* the transition state of the gas-phase ligand exchange InCl3 + SiF4 → InCl2F + SiClF3, singlet path: ωB97X-D3(BJ) distance between the In and Cl atoms of the bond being broken 2.43 Å, Mayer bond order of the breaking In–Cl bond 0.59, distance between the Si and F atoms of the bond being broken 1.75 Å, Mayer bond order of the breaking Si–F bond 0.77, In-F distance (forming bond) 2.16 Å, In–F Mayer bond order (forming bond) 0.29
* protonolysis reaction InCl3 + HN(CH3)2 → In(N(CH3)2)Cl2 + HCl in the gas phase: ωB97X-D3(BJ) distance between the In and Cl atoms of the reacting bond in the first reactant 2.28 Å, BO_Mayer(In–Cl) of the reacting bond in reactant 1 1.06, q_Hirshfeld(In) in the first reactant 0.67 e, r(H-N) for the reacting bond of reactant 2 1.01 Å, second-reactant Mayer bond order for the H–N bond that undergoes reaction 0.98